First-principles data

Formula  Symmetry  Case  Method  Result
TbAgTe<sub>2</sub>  P-42<sub>1</sub>m  under 1.5 GPa pressure  HSE06 hybrid DFT  net spin moment 0.0 μ_B/atom
AuAlS<sub>2</sub>  R-3m  -  r2SCAN meta-GGA  harmonic average of the effective mass of holes over crystal directions 0.624 m₀